Relaxed structures from a DFT study of the reaction O-H* + Ti(OMe)4 → O-Ti(OMe)3* + MeOH (first ligand exchange) on α-cristobalite SiO2(101) with 4.9 single silanols per nm²

They can include metastable forms, forms that only their symmetry keeps from distorting, and reference structures, such as a clean host or a free molecule. Many lattices were held, and may come from another functional. Learned potentials proposed many of the starting structures, and made any amorphous part.

A slab (3 C, 24 H, 67 O, 32 Si and 1 Ti atoms), relaxed in r2SCAN+rVV10 with the first 40 atoms held:
127
Lattice="12.8567 0 0 -2.0524 12.6918 0 0 0 27.5" pbc="T T F"
H 7.08 2.814 6
H 3.353 5.987 6
H -0.375 9.16 6
H 8.755 12.333 6
H 1.73 0.184 6.474
H 10.859 3.357 6.474
H 7.132 6.53 6.474
H 3.405 9.703 6.474
O 5.86 1.102 7.332
O 2.133 4.275 7.332
O 11.262 7.448 7.332
O 7.535 10.621 7.332
Si 6.589 2.542 7.355
Si 2.862 5.715 7.355
Si -0.866 8.888 7.355
Si 8.264 12.061 7.355
Si 2.254 0.295 7.843
O 9.267 0.518 7.773
Si 11.383 3.467 7.843
O 5.539 3.691 7.773
Si 7.656 6.64 7.843
O 1.812 6.864 7.773
Si 3.929 9.813 7.843
O 10.941 10.037 7.773
O 0 2.816 7.898
O 9.129 5.989 7.898
O 5.402 9.162 7.898
O 1.675 12.335 7.898
Si 5.232 0.017 8.345
O 2.383 1.84 8.29
Si 1.505 3.19 8.345
O 11.512 5.013 8.29
Si 10.634 6.363 8.345
O 7.785 8.186 8.29
Si 6.907 9.536 8.345
O 4.058 11.358 8.29
O 7.806 2.577 8.414
O 4.078 5.75 8.414
O 0.351 8.923 8.414
O 9.481 12.096 8.414
Si 9.108 1.719 8.855
O 10.408 2.677 8.865
Si 5.379 4.893 8.854
O 6.681 5.849 8.865
Si 1.65 8.064 8.852
O 2.953 9.021 8.866
Si 10.778 11.238 8.852
O -0.774 12.191 8.867
O 5.22 0.642 9.838
O 1.522 3.846 9.814
O 10.659 7.009 9.822
O 6.94 10.185 9.818
O 1.458 7.47 10.343
O 10.558 10.665 10.347
O 8.936 1.148 10.358
O 5.196 4.328 10.359
O 0.097 2.158 11.233
O 9.189 5.352 11.231
O 5.45 8.536 11.212
Si 4.579 0.432 11.307
Si 0.851 3.594 11.252
Si 9.98 6.767 11.258
Si 6.251 9.946 11.25
O 1.72 11.719 11.32
O -0.192 4.786 11.579
O 8.961 7.975 11.586
O 5.242 11.161 11.573
O 3.591 1.661 11.661
Si 9.406 1.37 11.895
Si 5.665 4.558 11.894
Si 1.924 7.691 11.879
Si 11.052 10.856 11.878
O 3.401 7.09 12.134
O -0.342 10.215 12.08
O 10.881 0.775 12.166
O 7.132 3.942 12.163
O 2.038 9.256 12.241
O 9.51 2.939 12.265
O 5.794 6.13 12.252
O -1.671 12.42 12.268
O 5.772 0.446 12.403
Si 12.438 1.127 12.383
O 2.012 3.654 12.369
Si 8.682 4.319 12.38
O 11.135 6.783 12.393
Si 4.942 7.497 12.354
O 7.403 9.953 12.387
Si 1.191 10.625 12.4
Si -0.403 5.907 12.733
Si 8.725 9.089 12.74
Si 5.038 12.265 12.744
O 8.352 0.586 12.839
Si 3.329 2.807 12.785
O 0.875 6.895 12.824
O 9.996 10.085 12.839
O 4.61 3.8 12.856
O -0.153 1.815 13.838
O 8.925 5.012 13.839
O 5.165 8.208 13.812
O 1.391 11.209 13.88
H 0.775 1.828 14.128
O -0.755 5.178 14.149
H 6.081 8.199 14.133
O 2.929 2.186 14.221
H 9.839 4.981 14.159
O 8.365 8.353 14.151
H 4.884 10.547 14.16
O 4.806 11.511 14.168
H -0.369 4.308 14.306
H 8.715 7.464 14.287
H 3.588 1.645 14.73
H 6.167 1.902 14.835
H -1.082 12.163 15.139
O 4.658 0.677 15.517
Ti 1.948 11.657 15.568
C 5.872 1.371 15.748
H 6.668 0.674 16.023
H 3.849 8.664 16.073
C -0.829 12.31 16.197
H 1.234 0.694 16.411
O 2.998 10.506 16.396
O 0.42 11.733 16.506
H 5.727 2.1 16.55
C 3.938 9.526 16.74
H 4.951 9.936 16.658
H -1.602 11.837 16.81
H 3.769 9.203 17.772

A slab (3 C, 24 H, 67 O, 32 Si and 1 Ti atoms), relaxed in r2SCAN+rVV10 with the first 40 atoms held:
127
Lattice="12.8567 0 0 -2.0524 12.6918 0 0 0 27.5" pbc="T T F"
H 7.08 2.814 6
H 3.353 5.987 6
H -0.375 9.16 6
H 8.755 12.333 6
H 1.73 0.184 6.474
H 10.859 3.357 6.474
H 7.132 6.53 6.474
H 3.405 9.703 6.474
O 5.86 1.102 7.332
O 2.133 4.275 7.332
O 11.262 7.448 7.332
O 7.535 10.621 7.332
Si 6.589 2.542 7.355
Si 2.862 5.715 7.355
Si -0.866 8.888 7.355
Si 8.264 12.061 7.355
Si 2.254 0.295 7.843
O 9.267 0.518 7.773
Si 11.383 3.467 7.843
O 5.539 3.691 7.773
Si 7.656 6.64 7.843
O 1.812 6.864 7.773
Si 3.929 9.813 7.843
O 10.941 10.037 7.773
O 0 2.816 7.898
O 9.129 5.989 7.898
O 5.402 9.162 7.898
O 1.675 12.335 7.898
Si 5.232 0.017 8.345
O 2.383 1.84 8.29
Si 1.505 3.19 8.345
O 11.512 5.013 8.29
Si 10.634 6.363 8.345
O 7.785 8.186 8.29
Si 6.907 9.536 8.345
O 4.058 11.358 8.29
O 7.806 2.577 8.414
O 4.078 5.75 8.414
O 0.351 8.923 8.414
O 9.481 12.096 8.414
Si 1.646 8.063 8.846
Si 10.781 11.239 8.848
Si 9.107 1.72 8.853
O 10.408 2.676 8.865
Si 5.378 4.893 8.857
O 6.682 5.847 8.865
O 2.953 9.015 8.869
O -0.773 12.193 8.866
O 5.252 0.681 9.815
O 1.548 3.83 9.824
O 10.65 7.002 9.827
O 6.931 10.144 9.842
O 1.397 7.462 10.323
O 10.579 10.658 10.34
O 8.94 1.135 10.354
O 5.185 4.342 10.365
O 0.117 2.138 11.221
O 1.823 11.642 11.19
Si 4.605 0.396 11.263
Si 0.895 3.559 11.268
O 9.233 5.329 11.265
Si 10.013 6.749 11.285
O 5.51 8.476 11.306
Si 6.315 9.879 11.307
O -0.135 4.753 11.614
O 3.573 1.566 11.66
O 8.999 7.951 11.652
O 5.295 11.09 11.658
Si 1.938 7.636 11.834
Si 9.448 1.348 11.88
Si 5.677 4.517 11.9
Si -1.736 10.853 11.852
O 3.405 6.985 11.97
O -0.265 10.208 12.015
O 10.918 0.733 12.127
O 7.153 3.894 12.096
O 2.106 9.197 12.218
O -1.598 12.415 12.239
O 9.542 2.911 12.264
O 5.784 6.069 12.347
Si 1.279 10.586 12.3
O 5.803 0.428 12.356
Si 12.472 1.097 12.365
O 2.048 3.567 12.401
Si 8.691 4.281 12.382
O 11.194 6.756 12.389
Si 4.903 7.425 12.39
O 7.482 9.911 12.425
Si 5.068 12.276 12.725
O 8.402 0.554 12.837
Si 3.365 2.712 12.799
O 4.652 3.693 12.843
Si -0.358 5.88 12.757
O 0.921 6.873 12.837
Si 8.831 9.085 12.803
O 10.09 10.098 12.838
O 1.533 11.253 13.74
O -0.149 1.773 13.83
O 8.834 4.929 13.865
O 5.015 8.05 13.88
H 0.759 1.732 14.167
O 3.019 2.07 14.241
H 9.731 5.06 14.198
O -0.689 5.171 14.184
H 4.366 8.675 14.249
O 4.692 11.624 14.192
H -0.366 4.271 14.313
O 8.732 8.446 14.284
H 8.154 7.686 14.405
H 5.185 10.853 14.498
H 3.664 1.49 14.706
H 6.199 1.93 14.717
Ti 2.527 11.408 15.26
H -0.518 10.634 15.413
O 4.924 0.512 15.519
O 3.491 9.831 15.559
C 6 1.417 15.666
H 2.261 8.176 15.846
H 6.912 0.9 15.979
H 5.739 2.167 16.419
C 3.046 8.742 16.362
C -0.107 10.633 16.43
O 1.207 11.137 16.424
H 3.891 8.073 16.551
H -0.119 9.608 16.817
H -0.733 11.261 17.071
H 2.651 9.1 17.318

A slab (3 C, 24 H, 67 O, 32 Si and 1 Ti atoms), relaxed in r2SCAN+rVV10 with the first 40 atoms held:
127
Lattice="12.8567 0 0 -2.0524 12.6918 0 0 0 27.5" pbc="T T F"
H 7.08 2.814 6
H 3.353 5.987 6
H -0.375 9.16 6
H 8.755 12.333 6
H 1.73 0.184 6.474
H 10.859 3.357 6.474
H 7.132 6.53 6.474
H 3.405 9.703 6.474
O 5.86 1.102 7.332
O 2.133 4.275 7.332
O 11.262 7.448 7.332
O 7.535 10.621 7.332
Si 6.589 2.542 7.355
Si 2.862 5.715 7.355
Si -0.866 8.888 7.355
Si 8.264 12.061 7.355
Si 2.254 0.294 7.843
O 9.266 0.518 7.774
Si 11.383 3.467 7.843
O 5.539 3.691 7.774
Si 7.656 6.64 7.843
O 1.812 6.864 7.774
Si 3.929 9.813 7.843
O 10.942 10.037 7.774
O 0 2.816 7.898
O 9.129 5.989 7.898
O 5.402 9.162 7.898
O 1.675 12.335 7.898
Si 5.232 0.017 8.345
O 2.383 1.84 8.29
Si 1.505 3.19 8.345
O 11.512 5.013 8.29
Si 10.634 6.363 8.345
O 7.785 8.186 8.29
Si 6.907 9.536 8.345
O 4.058 11.358 8.29
O 7.806 2.577 8.414
O 4.078 5.75 8.414
O 0.351 8.923 8.414
O 9.48 12.096 8.414
Si 10.774 11.238 8.848
Si 9.11 1.721 8.851
O 10.409 2.68 8.865
Si 5.378 4.891 8.854
O 6.68 5.847 8.867
Si 1.65 8.065 8.853
O 2.954 9.02 8.868
O -0.773 12.187 8.869
O 5.249 0.636 9.844
O 1.529 3.845 9.813
O 10.679 7.012 9.819
O 6.92 10.166 9.831
O 5.189 4.304 10.35
O 1.452 7.485 10.35
O 10.513 10.663 10.335
O 8.955 1.149 10.352
O 0.147 2.121 11.233
O 9.207 5.337 11.198
O 1.76 11.658 11.25
Si 4.612 0.378 11.307
Si 0.883 3.565 11.257
Si 10.001 6.748 11.252
O 5.484 8.511 11.277
Si 6.276 9.926 11.289
O -0.17 4.741 11.607
O 8.981 7.947 11.593
O 5.275 11.138 11.646
O 3.603 1.585 11.685
Si 11.052 10.827 11.849
Si 9.442 1.378 11.882
Si 5.681 4.512 11.88
Si 1.931 7.672 11.886
O -0.341 10.162 11.956
O 7.159 3.906 12.114
O 3.405 7.06 12.115
O 10.911 0.763 12.151
O 5.794 6.079 12.249
O 9.563 2.947 12.251
Si 8.701 4.306 12.347
O 2.036 9.232 12.295
Si 1.17 10.597 12.325
O -1.646 12.38 12.266
O 5.767 0.355 12.442
Si 12.471 1.094 12.38
O 2.062 3.625 12.356
O 11.153 6.745 12.39
Si 4.947 7.448 12.382
O 7.453 9.931 12.398
Si -0.387 5.874 12.744
O 8.371 0.63 12.822
Si 3.357 2.753 12.787
O 0.888 6.867 12.831
Si 8.761 9.056 12.755
O 10.04 10.047 12.847
Si 5.095 12.266 12.801
O 4.655 3.723 12.853
O -0.119 1.776 13.838
O 8.914 5.019 13.804
O 1.246 11.274 13.785
O 5.107 8.079 13.873
H 0.812 1.804 14.12
H 9.82 4.977 14.146
O 2.922 2.161 14.227
O -0.735 5.162 14.17
H 8.682 7.38 14.231
H 6.01 8.253 14.171
O 8.446 8.315 14.171
H -0.373 4.28 14.317
O 5.064 11.648 14.288
H 4.479 10.929 14.57
H 3.507 1.565 14.754
H 5.922 1.859 15.124
H -1.281 10.654 15.382
Ti 1.812 11.501 15.493
O 4.445 0.534 15.688
H 3.479 8.29 15.768
O 3.114 10.311 15.838
C 5.635 1.25 15.989
H 6.454 0.563 16.214
C -1.004 10.925 16.407
C 3.303 9.075 16.507
O 0.382 11.178 16.499
H -1.564 11.816 16.706
H 5.451 1.908 16.844
H 2.424 8.83 17.112
H -1.264 10.099 17.076
H 4.178 9.153 17.158

A slab (3 C, 24 H, 67 O, 32 Si and 1 Ti atoms), relaxed in r2SCAN+rVV10 with the first 40 atoms held:
127
Lattice="12.8567 0 0 -2.0524 12.6918 0 0 0 27.5" pbc="T T F"
H 7.08 2.814 6
H 3.353 5.987 6
H -0.375 9.16 6
H 8.755 12.333 6
H 1.73 0.184 6.474
H 10.859 3.357 6.474
H 7.132 6.53 6.474
H 3.405 9.703 6.474
O 5.86 1.102 7.332
O 2.133 4.275 7.332
O 11.262 7.448 7.332
O 7.535 10.621 7.332
Si 6.589 2.542 7.355
Si 2.862 5.715 7.355
Si -0.866 8.888 7.355
Si 8.264 12.061 7.355
Si 2.254 0.295 7.843
O 9.267 0.518 7.773
Si 11.383 3.467 7.843
O 5.539 3.691 7.773
Si 7.656 6.64 7.843
O 1.812 6.864 7.773
Si 3.929 9.813 7.843
O 10.941 10.037 7.773
O 0 2.816 7.898
O 9.129 5.989 7.898
O 5.402 9.162 7.898
O 1.675 12.335 7.898
Si 5.232 0.017 8.345
O 2.383 1.84 8.29
Si 1.505 3.19 8.345
O 11.512 5.013 8.29
Si 10.634 6.363 8.345
O 7.785 8.186 8.29
Si 6.907 9.536 8.345
O 4.058 11.358 8.29
O 7.806 2.577 8.414
O 4.078 5.75 8.414
O 0.351 8.923 8.414
O 9.481 12.096 8.414
Si 1.644 8.063 8.845
Si 9.108 1.719 8.857
O 10.408 2.676 8.866
Si 5.378 4.894 8.856
O 6.682 5.849 8.866
O 2.954 9.013 8.869
Si 10.783 11.238 8.853
O -0.773 12.197 8.865
O 5.226 0.658 9.827
O 1.534 3.846 9.813
O 10.658 7.007 9.822
O 6.944 10.152 9.837
O 1.386 7.455 10.317
O 8.935 1.152 10.364
O 5.193 4.349 10.368
O 10.608 10.662 10.35
O 0.103 2.148 11.213
Si 0.862 3.579 11.247
O 9.209 5.34 11.237
Si 4.597 0.414 11.294
Si 9.996 6.759 11.267
O 5.484 8.517 11.285
Si 6.306 9.915 11.295
O 1.794 11.673 11.297
O -0.184 4.763 11.582
O 8.981 7.964 11.612
O 5.293 11.133 11.616
O 3.579 1.612 11.667
Si 1.91 7.639 11.833
Si 9.42 1.363 11.9
Si 5.661 4.544 11.907
Si -1.746 10.865 11.879
O 3.382 6.981 11.966
O 7.136 3.938 12.15
O -0.279 10.239 12.112
O 10.897 0.767 12.154
O 2.075 9.194 12.212
O 9.512 2.929 12.283
O 5.76 6.103 12.342
Si 4.878 7.457 12.341
O -1.63 12.433 12.259
O 5.809 0.464 12.369
Si 12.454 1.122 12.37
O 2.02 3.621 12.37
Si 8.685 4.312 12.381
O 11.161 6.766 12.389
O 7.458 9.918 12.427
Si 1.276 10.59 12.4
Si -0.391 5.88 12.74
Si 5.052 12.27 12.739
Si 3.33 2.766 12.784
O 0.897 6.857 12.827
Si 8.803 9.077 12.785
O 10.048 10.109 12.831
O 8.38 0.568 12.856
O 4.621 3.746 12.854
O -0.147 1.821 13.824
O 8.894 5.009 13.843
O 4.942 8.225 13.784
O 1.576 11.169 13.862
H 0.775 1.806 14.133
O 2.942 2.152 14.227
H 9.806 5.025 14.17
O -0.738 5.145 14.152
H 8.565 7.409 14.246
O 8.658 8.368 14.231
H 4.953 10.604 14.218
O 4.717 11.542 14.169
H -0.402 4.248 14.272
H 4.628 7.736 14.55
H 6.154 2.097 14.588
H 3.625 1.635 14.725
H -0.777 12.029 15.113
O 4.845 0.747 15.437
C 6.004 1.557 15.53
Ti 2.285 11.675 15.492
H 6.89 0.949 15.732
C -0.495 12.259 16.148
H 1.555 0.655 16.283
H 5.876 2.284 16.338
H 4.898 9.239 16.408
O 3.322 10.564 16.431
O 0.775 11.727 16.452
H 5.328 10.925 16.764
H -1.235 11.818 16.822
C 4.568 10.152 16.919
H 4.49 9.938 17.989
